| Compound | Symmetry | Functional | Spin polarisation of the current, negative for the minority spin [%] | Lowest plasma frequency of any direction [eV] | Highest plasma frequency of any direction [eV] | Resistivity times mean free path [10⁻¹⁶ Ω m²] | Resistivity times mean free path, along the best axis [10⁻¹⁶ Ω m²] | Resistivity times mean free path, along the worst axis [10⁻¹⁶ Ω m²] |
|---|---|---|---|---|---|---|---|---|
| lutetium tetraboride | P4/mbm, tetragonal | r2SCAN | 0.00 | 2.99 | 4.27 | 30.2 | 20.4 | 39.9 |